First-principles data

The (110) surface of half-Heusler ZrNiSn (F-43m) (10.7 Å film) was studied in LAK (remark: doubtful: it includes the strain energy of another functional's geometry), where its E_surf equals 1.82 J m⁻².

Within DFT-PBE, TiNbCN(110) (No. 123) (6.5 Å film) (remark: doubtful: it includes the strain energy of another functional's geometry) is found to have an E_surf of 1.37 J m⁻².

beta-Si3N4(0001) (7.3 Å film) was studied in PET-OMat-S (machine-learned potential), where its E_surf equals 2.72 J m⁻². Measurements on Si3N4 (phase not stated) find a mean surface energy of 1.8 J/m² (clean powder).

Within DFT-PBEsol, orthorhombic PtSi(100) (No. 62) (5.6 Å film) is found to have an E_surf of 1.74 J m⁻².

PdBiSb(100) (No. 2) (8.0 Å film) was studied in DFT (LDA) (remark: doubtful: it includes the strain energy of another functional's geometry), where its E_surf equals 0.81 J m⁻².

RhCo(010) (No. 38) (3.7 Å film) was studied in MACE-MPA-0 (machine-learned potential), where its E_surf equals 2.23 J m⁻².

The (100) surface of YNi2B2C (I4/mmm) (5.3 Å film) was studied in PET-MAD-S 1.6 (machine-learned potential), where its E_surf equals 2.31 J m⁻².

Zn3S2Se(010) (No. 9) (5.7 Å film) was studied in PET-OMat-S (machine-learned potential), where its E_surf equals 0.38 J m⁻².

Within PBE+D3, Hg2ZnTe3(010) (No. 44) (13.8 Å film) is found to have an E_surf of 0.25 J m⁻².

Within DFT-PBE, ScAlN2(110) (No. 123) (8.7 Å film) is found to have an E_surf of 0.98 J m⁻².

Al2CoCu(110) (No. 123) (6.0 Å film) was studied in SevenNet-0 (machine-learned potential), where its E_surf equals 1.38 J m⁻².

Within PET-MAD-S 1.6 (machine-learned potential), SnSiO4(010) (No. 14) (9.1 Å film) is found to have an E_surf of 1.18 J m⁻².